Simulation summary

Cl-terminated Si0.5Ge0.5(100)-(2×1) (one Cl per dimer atom), reaction Cl* + SiHCl3 → H* + SiCl4, surface cell area 1.22 nm² by r2SCAN+rVV10 (remark: this method missed its lab check on barriers; one random arrangement of the alloy) -> Ea from the adsorbed state 1.75 eV, apparent activation energy relative to the separated reactants 1.47 eV
bare (001) surface of monoclinic HfO2, Cl atom (in BCl2; bonded to B, and to Hf of the surface) of reacted BCl3 (split into BCl2 (on Hf and O) and Cl (on Hf)), adsorption density 0.95 nm⁻² by r2SCAN on r2SCAN+rVV10 geometries (remark: the surface is metastable, as it has a lower form; other products may be lower) -> Bader atomic charge q(Cl) in the electronic ground state -0.69 e, Bader atomic charge q(Cl) in the core-hole final state, hole charge counted 0.04 e, increase in the adsorbate's Bader electron population with the core hole (an overestimate of the charge transfer) 0.23
the reaction Rh(cod)(Cp)* → Rh(cyclo[CCHCHCHCH])(cod)* + H* on Rh(111) precovered with 1.3 (Cp) per nm², 1.57 nm² cell, cod: 1,5-cyclooctadiene by harmonic transition-state theory on r2SCAN+rVV10//rev-vdW-DF2 (remark: the same calculation in rev-vdW-DF2 missed its lab check on clean surfaces' barriers; the slab's lower magnetic state isn't used; may be too fast, as any rise to the separated fragments isn't counted) -> base-10 logarithm of the forward reaction rate constant in s⁻¹ at 200 °C 10.8, base-10 logarithm of the forward reaction rate constant in s⁻¹ at 300 °C 11.1, base-10 logarithm of the forward reaction rate constant in s⁻¹ at 400 °C 11.4
gaseous TiF2Cl2 by PBE0-D3(BJ) -> molecular dipole moment 0.23 D, HOMO level -9.86 eV, calculated HOMO–LUMO gap 6.33 eV, zero-point vibrational correction 20.2 kJ mol⁻¹, S°(298 K) 344 J/(mol K), ω of the strongest IR band (harmonic) 803 cm-1
amorphous InGaZnO4 of low density (5.53 g/cm³), Ga atom (bonded to 4 O at 1.83 to 1.90 Å) (the higher in coupling of 2 such), defect-free, quenched sample 5 by r2SCAN with semicore states (remark: such values missed their lab check; a learned potential made the glass; the sign means little, as η is near 1) -> ⁷¹Ga quadrupolar coupling constant C_Q -11.0 MHz
pristine Ru(0001), surface Ru atom (bonded to 9 Ru, and to C of the adsorbate; level with the adsorbate-free surface's top heavy atom) beside intact adsorbed CF3COOH, adsorption density 0.99 nm⁻² by r2SCAN+rVV10 -> length of the shortest ruthenium–ruthenium bond 2.59 angstrom, longest Ru–Ru bond length 2.73 angstrom, ruthenium–carbon bond distance to the adsorbate 2.12 angstrom
the aqueous cleavage of the Hf-O bond of Hf(OH)2F-OHf(OH)3 (a cluster model of HfO2) by H3PO4, 3 further explicit waters, etchant at 1 mol/L, an alternative to the lowest path found, a path on which the metal first binds the new group by ωB97M-V/C-PCM//B3LYP-D4 (remark: this method missed its lab check; the vibrations don't confirm a saddle; the metal has fewer neighbors than in many solids, so may react far more easily than its film; the metal may hold too few waters; ωB97M-V's barriers on metals are below measured ones; forms with a further bridge, which can be much lower, were left out) -> Gibbs free energy barrier at 25 °C (largest rise from the reactants or any preceding minimum) 116.7 kJ mol⁻¹
fluorinated bixbyite In2O3(111), F areal density 3.4 × 10¹⁴ cm⁻², reaction In* + F* + H2(g) → InH* + HF(g) at a top In atom (originally bonded to 3 O and 3 F), 1.78 nm² supercell by r2SCAN+rVV10 (remark: not checked against measurements; a state may be metastable) -> reaction energy of the ligand uptake step 1.66 eV
Mo(110), with half a layer of O in threefold hollows (2×1), C atom (bonded to 2 O and C) of intact adsorbed acetic acid, coverage 0.89 per nm² by r2SCAN+rVV10 -> C-O bond length (min) 1.26 angstrom, longest C-O bond distance 1.29 angstrom, interatomic distance between bonded C atoms 1.48 angstrom, vertical position with respect to the top non-H surface atom prior to adsorption 1.9 angstrom
Nb (space group #229), coherent twin boundary with (112) as the twin plane, offset in-plane from the ideal structure, fixed normal stress giving 3% compressive strain along the normal, incl. work against it by RPBE on r2SCAN geometries (remark: not checked against measurements) -> planar fault energy 253 mJ/m²
a-InGaZnO (In:Ga:Zn = 1:1:4), Zn atom (bonded to 5 O; 3.20 Å from the defect) at an O vacancy (charge 0; the missing O was bonded to 4 Zn; nearest metals Zn at 1.5 Å, Zn at 1.8 Å, Zn at 1.9 Å, Zn at 3.2 Å and Zn at 3.3 Å) by r²SCAN (remark: such values missed their lab check; a learned potential made the glass) -> QCC C_Q for Zn-67 -3.7 MHz, quadrupolar asymmetry parameter ηQ 0.45
adsorbate-free GaN(10-10), reaction Zn(C2H5)2(g) → ZnC2H5* + C2H5* (dissociative adsorption; ZnC2H5 goes to the N atom and C2H5 to the Ga atom) at two bonded surface atoms (bare Ga and bare N), 1.32 nm² supercell by HSE06-D3(BJ)//r2SCAN+rVV10 (remark: not checked against measurements) -> reaction energy relative to the separated reactants -2.88 eV
Σ25 (430)[001] symmetric tilt grain boundary in fcc Cu by r²SCAN -> minimum Cu-Cu distance 2.28 angstrom
dehydrated amorphous SiO2 with strained, exposed Si sites and 1.4 free OH/nm², C atom (in C5H9O2; bonded to 4 C) of reacted tBuCOOH (split into C5H9O2 (on Si) and H (on O)), adsorption density 0.69 nm⁻² by HSE06 ΔSCF on r2SCAN+rVV10 geometries (remark: its lab check passed, but had no case like this; one small patch, and a learned potential made the glass; the surface is metastable, as it has a lower form; other products may be lower) -> EB(C 1s) (adsorbate-free surface E_vac = 0, calibrated to one experimental line) 291.45 eV
pristine β-Si3N4(0001), F atom (bonded to Si of the surface; one of 2 alike) of reacted WF6 (split into F4W (on N and Si) and 2 × F (on Si)), adsorption density 0.67 nm⁻² by HSE06 ΔSCF on r2SCAN+rVV10 geometries (remark: its lab check passed, but had no case like this; the surface is metastable, as it has a lower form; other products may be lower) -> EB(F 1s) (adsorbate-free surface E_vac = 0, calibrated to one experimental line) 691.62 eV
a-Al2O3 with 7.2 F/nm², reaction Al(HCOO)3* → Al vacancy + Al(HCOO)3(g) at a top Al atom (originally bonded to 2 O and 2 F), 1.11 nm² supercell by ωB97M-V//r2SCAN+rVV10 (remark: not checked against measurements; one patch of a glass that a learned potential made; the surface is metastable, as it has a lower form) -> E_des(etch product) 3.45 eV